Calculated properties

Compound & Space group & System & Theory & Remark & Formation energy [eV] \\
\hline
Ca2IrPt3Al4 & P-4m2 & neutral Al interstitial, 30-atom cell, from the pure elements & PET-OMAD-S (machine-learned potential) & - & 1.92 \\
Ga$_5$Al$_3$N$_6$As$_2$ & P3m1 & neutral As-on-Ga antisite (site 5 of 5), 48 atoms per supercell, pure elements as reference & DFT-LDA & doubtful: it includes the strain energy of another functional's geometry & 2.74 \\
Ca$_2$BiAs & P4/mmm & neutral Bi vacancy, 32 atoms per supercell, pure elements as reference & GGA-PBEsol & - & 1.26 \\
In3NP2 & P3m1 & neutral In vacancy (site 4 of 6), 36-atom cell, from the pure elements & r²SCAN & - & 3.91 \\
Al7PSb6 & I-4m2 & neutral Al vacancy (site 1 of 4), 28-atom cell, from the pure elements & GGA-PBEsol & doubtful & 2.38 \\
ScRuGa & P$\bar{6}$2m & neutral Ga vacancy (next to 3 Ru and 6 Sc), 27 atoms per supercell, pure elements as reference & AM05 & doubtful: it includes the strain energy of another functional's geometry & 2.34 \\
Ca$_2$RhPt$_3$Si$_4$ & P$\bar{4}$m2 & neutral Ca-on-Pt antisite (4-fold site), 40 atoms per supercell, pure elements as reference & r²SCAN & - & 3.62 \\
Hf$_3$Ta$_4$NbC$_8$ & P2/m & neutral Ta vacancy (site 1 of 3), 32 atoms per supercell, pure elements as reference & GGA-PBEsol & - & 6.28 \\
Rb$_2$SrCaAs$_2$ & P$\bar{4}$m2 & neutral Ca vacancy, 24 atoms per supercell, pure elements as reference & DFT-LDA & doubtful: it includes the strain energy of another functional's geometry & 3.94 \\
Ge$_6$C & R3m & neutral C self-interstitial, 42-atom simulation cell, C-rich chemical potentials & r²SCAN & - & 0.97 \\
MgAg$_2$TiSe$_4$ & I$\bar{4}$ & neutral Ag-on-Ti antisite, 32 atoms per supercell, pure elements as reference & HSE & doubtful: it includes the strain energy of another functional's geometry & 5.89 \\
ScMnRuSi$_2$ & I$\bar{4}$m2 & neutral Si-on-Sc antisite, 25 atoms per supercell, pure elements as reference & MACE-MPA-0 (machine-learned potential) & - & 3.30 \\
Mg$_2$Cd$_5$STe$_6$ & Cm & neutral Te vacancy (site 1 of 6), 28 atoms per supercell, pure elements as reference & r²SCAN & - & 3.00 \\
Hg2SeTe & R3m & neutral Te-on-Se antisite (site 2 of 2), 32-atom cell, from the pure elements & TM & doubtful: it includes the strain energy of another functional's geometry & 0.05 \\
Ba$_3$MgLa$_3$Se$_8$ & R$\bar{3}$m & neutral Ba vacancy, 30 atoms per supercell, pure elements as reference & PET-OMAD-S (machine-learned potential) & - & 3.00 \\
Zr$_3$GeO$_8$ & I$\bar{4}$2m & neutral Ge-on-Zr antisite (4-fold site), 24 atoms per supercell, pure elements as reference & r²SCAN+D3(BJ) & - & 6.21 \\
In$_3$Se$_2$S & P3m1 & neutral Se-on-S antisite (site 2 of 2), 36 atoms per supercell, pure elements as reference & PBEsol+D3(BJ) & doubtful: it includes the strain energy of another functional's geometry & 0.27 \\
MgCdSeTe & Cc & neutral Cd vacancy, 32 atoms per supercell, pure elements as reference & r²SCAN & - & 3.16 \\
In$_5$Te$_2$SeS$_2$ & C2/m & neutral Se-on-Te antisite, 30 atoms per supercell, pure elements as reference & GGA-PBEsol & - & -0.36 \\
W2Ir9Ni & P4/mmm & neutral W vacancy, 48-atom cell, from the pure elements & HSE & doubtful: it includes the strain energy of another functional's geometry & 4.24 \\
CaPd6Cu6 & C2/m & neutral Pd vacancy (site 1 of 3), 26-atom cell, from the pure elements & GGA-PBEsol & - & 1.49 \\
Hg$_2$Zn$_2$SeTe$_3$ & P3m1 & neutral Hg vacancy (next to 1 Se and 3 Te), 32 atoms per supercell, pure elements as reference & rev-vdW-DF2 & doubtful: it includes the strain energy of another functional's geometry & 0.50 \\
K$_4$AuCuAs$_2$ & C2/m & neutral K vacancy, 32 atoms per supercell, pure elements as reference & HSE & doubtful: it includes the strain energy of another functional's geometry & 1.59 \\
Mg5CuZn4 & P4/mmm & neutral O interstitial, 40-atom cell, from the pure elements & HSE & doubtful: it includes the strain energy of another functional's geometry & -2.99 \\